Computed values

formula; symmetry; case; functional; remark; result
tetragonal potassium magnesium antimonide KMg4Sb3; #123; pressure: 2 GPa; HSE; -; "lattice constant a 4.605 Å; lattice constant c 10.76 Å; density 3.652 g/cm³; mean distance to the nearest neighbour 2.935 Å; mean distance from the K site to its 20 nearest neighbours 4.146 Å"
CdZn3Se2Te2; Cm; +3.6% biaxial strain in the (001) plane; TM; -; computed smallest direct gap 0.617 eV
tetragonal POBr; #129; -; r2SCAN+D3(BJ); -; electron effective mass 0.20 electron masses
trigonal ordered Mg0.75Hg0.25O; #156; -; PET-OMAD-S (machine-learned potential); -; "lowest optical phonon at the zone centre (negative if imaginary) 23.24 cm⁻¹; mean lattice thermal conductivity at 300 K 8.314 W/(m K); lattice thermal conductivity across the c axis at 300 K 11.93 W/(m K); lattice thermal conductivity along the c axis at 300 K 1.084 W/(m K); mean lattice thermal conductivity at 300 K with a single isotope of each element 8.590 W/(m K)"
orthorhombic yttrium tungsten oxide YWO4; #65; (001)-plane biaxial strain: -1%; HSE; -; volume 13 Å³ per atom
trigonal ordered In0.5Ga0.5P; #156; pressure: 1 GPa; r²SCAN; -; volume 23 Å³ per atom
Ga2TeS; P63mc; at 3 GPa; DFT-LDA; without LO-TO splitting; highest zone-center phonon 336 cm⁻¹
MgZn4S5; I-4; -; DFT-LDA; -; computed smallest direct gap 2.548 eV